crystal  space group  functional  formation energy referenced to the I$\bar{4}$2m phases of Li$_3$PS$_4$ and Li$_3$PSe$_4$ [meV per atom]
Li$_3$PSeS$_3$  Cm  DFT-PBE  2.542